1. Sc3IrGa5 (P31m), V_Ga[0] (12-fold site), 27-atom supercell, referenced to the pure elements: HSE06 hybrid DFT (remark: doubtful: it includes the strain energy of another functional's geometry) defect formation energy 2.81 eV
2. Ta2Pd (Fmmm), Ta_Pd[0], supercell size: 27 atoms, chemical potential limit: Ta-rich: MACE-MPA-0 (machine-learned potential) defect formation energy 0.55 eV
3. NbRuIr2 (P4/mmm), Nb_Ru[0], 32-atom supercell, referenced to the pure elements: DFT (PBEsol) defect formation energy 0.21 eV
4. NbWMo2Se8 (Cm), H_i[0], 24-atom supercell, referenced to the pure elements: rVV10 defect formation energy 0.60 eV